Simulation summary

When Ba3Sn5 in Cmcm is calculated with DFT-r2SCAN, the elastic shear modulus is 20 GPa and the E-modulus is 50 GPa.